Computed values

| Formula | Space group | Case | Method | Remark | Result |
|---|---|---|---|---|---|
| monoclinic Sn2Mo2S7Te | Cm | N dopant on a S site (site 4 of 5), 1 of 28 replaced | r2SCAN meta-GGA | - | substitutional energy 1.31 eV |
| hcp Fe | P63/mmc | Ti substituting for Fe, 1 in 36 | r2SCAN meta-GGA | doubtful | density of states within about 0.4 eV of the Fermi energy 1.019 states/eV per atom; spin polarisation near the Fermi level -69.73 %; highest spin moment of any atom 2.644 Bohr magnetons |
| monoclinic Ag2HgGeSe2Te2 | C2 | - | r2SCAN meta-GGA | - | cell length a 13.66 Å; b-axis lattice constant 6.157 Å; cell parameter along the c axis 6.138 Å |
| rhombohedral LaY2ScIn4 | R-3m | - | r2SCAN+SOC | doubtful: it includes the strain energy of another functional's geometry | ΔH_f -0.57 eV/atom |